Simulation summary

Crystal & Symmetry & System & Theory & Remark & ω_max(Γ) [cm⁻¹] \\
\hline
YSc2N3 & C2/m & +1.5% biaxial strain in the (001) plane, other dimensions held & r2SCAN meta-GGA & without LO-TO splitting & 604 \\
BaSrZr2O6 & Amm2 & - & rigid-ion Morse (force field) & doubtful; without LO-TO splitting & 872 \\
Ge2IrNi7Si6 & Pm & - & MACE-MPA-0 (machine-learned potential) & without LO-TO splitting & 387 \\
Al2Ga3N5 & I-4m2 & - & GGA-PBE & without LO-TO splitting & 759 \\
CGeTa2 & P3m1 & - & DFT-LDA & without LO-TO splitting & 677 \\
RhCo & P3m1 & - & PET-OMat-S (machine-learned potential) & not the ground state; without LO-TO splitting & 267 \\
PtS4Sn & P2/m & +1% biaxial strain in the (100) plane & PET-OMat-S+D3(BJ) (machine-learned potential) & without LO-TO splitting & 332 \\
NbV & Pm-3m & - & MACE-MPA-0 (machine-learned potential) & without LO-TO splitting & 205 \\
MnNi2Pt & Pmmm & - & MACE-MPA-0 (machine-learned potential) & without LO-TO splitting & 225 \\
Cu3Ga2O6Sc & C2/m & - & SevenNet-0+D3(BJ) (machine-learned potential) & without LO-TO splitting & 696 \\
Ni2AsSb & P-6m2 & at 4 GPa & GGA-PBE & without LO-TO splitting & 288 \\
AlAuLu & F-43m & - & GGA-PBEsol & without LO-TO splitting & 208 \\